SiOCH model surface of methylated a-SiO2 (2.8 Si-CH3/nm², 1.4 OH/nm²), (tert-butyl)(dimethylamino)dimethylsilane adsorbed, in-plane cell area 1.45 nm²
functional: transition-state theory on r2SCAN+rVV10
remark: not checked against measurements; one patch of a glass that a learned potential made; the slab may have a lower form
Arrhenius E_a for molecular desorption at 250 °C: 0.76 eV
log10 of the pre-exponential for desorption of the adsorbed molecule without reaction, in s⁻¹, at 250 °C: 19.1
log10 of the rate coefficient for molecular desorption in s⁻¹ at 150 °C: 10.1
log10 of the rate coefficient for molecular desorption in s⁻¹ at 250 °C: 11.8
log10 of the rate coefficient for molecular desorption in s⁻¹ at 350 °C: 13.0